Simulation summary

Crystal  Space group  Method  Remark  InGaAl2Sb4–InGaB2Sb4 mixing energy (Cm endmembers as reference) [meV atom⁻¹]
InGaAlBSb4  Cm  PBE+SOC  doubtful: it includes the strain energy of another functional's geometry  34.50